DFT results

Formula & Space group & System & Theory & Remark & Result \\
\hline
amorphous MoO3, OH coverage 4.1 nm⁻² (native MoOx model) & - & reaction Hf(NMe2)4 → Hf(NMe2)3* + NMe2* (Hf(NMe2)4 = tetrakis(dimethylamido)hafnium) at a full inhibitor layer of acetic acid (bound by AcOH + OH* → C2H3O2* + H2O; 4.1 per nm²), 10 Pa gas pressure, 1.46 nm² cell & transition-state theory on r2SCAN+rVV10 & not checked against measurements; a lower path may exist; from a constrained structure, not a true saddle; includes a rearrangement of the surface; one patch of a glass that a learned potential made; other bonds change too; the reference layer relaxed to a lower form; with estimated vibrations & log10 of the prefactor of the reaction from the adsorbed state in s⁻¹ (250 °C) 10.8; log10 of the rate constant of the reaction from the adsorbed state in s⁻¹ (250 °C) 5.2 \\
Si–Si cleavage step in silicon wet etching by aqueous HF/acetic acid (cluster model Si(SiH3)F2-SiH3) & - & with 3 extra water molecules treated explicitly, 1 mol L⁻¹ preassembled etchant, via an associative pathway & r2SCAN-D4/SMD//B3LYP-D4 & this method missed its lab check; no saddle was found, so a constrained structure stands in for it & Gibbs energy of the second transition state relative to the separated reactants (Si-Si breaks, 25 °C) 69.9 kJ/mol \\
gas-phase reaction Ni(acac)2 + AlH3 → NiH(acac) + AlH2(acac) & - & acac: acetylacetonate & PBE0-D3(BJ)//ωB97X-D3(BJ) & not checked against measurements; a ground state's spin is unsure & transition-state enthalpy at 298 K (relative to the separated reactants, triplet path, step 2 of 2) -149.4 kJ/mol \\
a free-standing (100) film of 6 cation layers cut from antipolar orthorhombic (Pbca) ZrO2 & - & indexed on a 10.1 × 5.3 × 5.1 Å cell, 1×2 cell, bare & r2SCAN+rVV10 & not checked against measurements & effective coordination number in cation layer 1 (counted from the surface, mean of both faces) 5.4; effective coordination number in cation layer 2 (counted from the surface, mean of both faces) 6.8; effective coordination number in cation layer 3 (counted from the surface, mean of both faces) 6.9 \\
low-density amorphous InGaZnO4 (5.53 g/cm³) & - & O atom (of a hydroxyl; neighbours Zn at 1.96 Å (which has 5 O), In at 2.14 Å (5 O); H at 0.987 Å; 0.99 Å from the defect) at interstitial H (charge -1; as a hydroxyl; nearest metals Zn at 2.3 Å, In at 2.6 Å, Zn at 2.9 Å, In at 2.9 Å and Ga at 2.9 Å) & r²SCAN & such values missed their lab check; a learned potential made the glass; metals trap two of the electrons, and in HSE06 such forms are almost never as stable as charge +1 & quadrupole coupling C_Q of ¹⁷O -5.15 MHz; field-gradient asymmetry η 0.74 \\
α-quartz silicon(IV) oxide & P3_221, no. 154 & boron replacing silicon next to magnesium replacing silicon, charge -1, C1 symmetry, local vibrational mode: the 2nd highest of 4 & HSE06 at r2SCAN's lattice & its lab check passed, but had no case like this & harmonic wavenumber 1386 cm-1 \\
amorphous In-Ga-O with In:Ga = 1:2 & - & O atom (bonded to 1 In and 2 Ga; 3.88 Å from the defect) at interstitial H (charge +1; as a hydroxyl; nearest metals Ga at 2.5 Å, Ga at 2.6 Å, In at 2.7 Å, Ga at 2.7 Å and In at 2.9 Å) & r²SCAN & such values missed their lab check; a learned potential made the glass; includes a lasting rearrangement of the glass & quadrupole coupling C_Q of ¹⁷O 6.38 MHz; field-gradient asymmetry η 0.05 \\
pristine Ir(111) & - & Pt atom (bonded to 6 C) of intact adsorbed Pt(MeCp)Me3, adsorption density 0.98 nm⁻² & r2SCAN ΔSCF on r2SCAN+rVV10 geometries & not checked against measurements; less sure for a transition metal in a compound & initial-state part of the Pt 4f7/2 shift (relative to Pt bonded to 8 C in gaseous Pt(MeCp)Me3, after adding the adsorbate-free surface's work function) 2.29 eV \\
the gas-phase dissociative ionization e⁻ + SiCl2BrI → SiCl2Br + I⁺ + 2 e⁻ & - & - & PBE0-D3(BJ)//ωB97X-D3(BJ) & not checked against measurements & thermochemical threshold energy at 0 K 13.37 eV \\
the gas-phase reaction BiH2(NEtMe) → BiH + HNEtMe & - & - & ωB97M-V//PBE0-D3(BJ) & not checked against measurements; the products need a change of spin & activation enthalpy at 298 K (one step) 138.0 kJ/mol; Gibbs energy of activation at 298 K and 1 bar (one step) 139 kJ/mol; Gibbs energy of activation at 500 K and 1 bar (one step) 140 kJ/mol; Gibbs energy of activation at 700 K and 1 bar (one step) 141 kJ/mol \\
HfO2:(Ga,Ta) in the polar Pca2₁ phase, on 12.5% and 12.5% of cation sites respectively & - & no applied stress, one quasirandom Hf24Ga4Ta4O64 supercell, single-domain homogeneous reversal by way of the T phase (P4_2/nmc) & r2SCAN+rVV10 & the tetragonal structure is distorted & mean travel of the anions relative to the cations 0.463 Å; effective charge of an anion over its travel -1.94 e \\
monoclinic hafnium(IV) oxide & P2_1/c, no. 14 & native oxygen interstitial next to a native oxygen interstitial, charge +1, spin 1/2, about C1 symmetry, nucleus: O with 3 Hf at 2.07 to 2.13 Å and 1 O at 2.20 Å, 2.2 Å from the atom with the most spin & r2SCAN on HSE06 geometries & - & quadrupole coupling eQVzz/h of ¹⁷O -1.88 MHz; net spin on the atom (in its Voronoi cell) 0.189 electrons \\
pristine Ru(0001) against a methylated amorphous SiO2 model of SiOCH bearing 2.8 Si-CH3 and 1.4 OH groups per nm² & - & initial uptake of tricarbonyl(2,3-dimethylbutadiene)ruthenium after the inhibitor butanal (100 Pa; a layer with a one-molecule gap in each cell wherever it stays), precursor pressure of 10 Pa & transition-state theory on rev-vdW-DF2//r2SCAN+rVV10 (no better than guessing on published processes) & this method missed its lab check on sticking probabilities; first steps on ideal surfaces, not a film's selectivity; one patch of a glass that a learned potential made; the slab may have a lower form; this approach missed its lab check on selectivity; uptake on Ru(0001) may be too high; uptake on SiOCH may be too low & log10 of the uptake rate on Ru(0001) over that on SiOCH (150 °C) 14.3 \\
amorphous In-Zn-O with In:Zn = 1:3 & - & In atom (with a share of the trapped electrons; neighbours O at 2.12, 2.14, 2.27 and 2.38 Å; nearest metal Zn at 2.61 Å; 5.52 Å from the defect) at interstitial H (charge -1; as a hydroxyl; nearest metals In at 2.3 Å, Zn at 2.4 Å, Zn at 2.6 Å, In at 2.7 Å and Zn at 2.7 Å) & r²SCAN & such values missed their lab check, which had only other elements; a learned potential made the glass; it may ionize in a larger cell; metals trap two of the electrons, and in HSE06 such forms are almost never as stable as charge +1 & quadrupole coupling C_Q of ¹¹⁵In -216 MHz; field-gradient asymmetry η 0.72 \\
4-cation-layer rutile (P42/mnm) TiO2(110) slab in vacuum & - & cell: 2×1, cell area: 38 Å², NH3 uptake: 2 per face per cell & r2SCAN+rVV10 & not checked against measurements & change from the bulk in the spacing between cation layers 1 and 2 (counted from the surface, mean of both faces) 0.1 %; change from the bulk in the spacing between cation layers 2 and 3 (counted from the surface, mean of both faces) 2.2 % \\
tetragonal P42/nmc HfO2 with N occupying 6.25% of anion sites and compensating V_O on 3.12% of O sites & - & no external stress, supercell composition Hf32O58N4 & r2SCAN+rVV10 & this method missed its lab check; the tetragonal cell is distorted, and is tetragonal only on average & energy relative to the polar Pca21 phase 19.9 meV per formula unit \\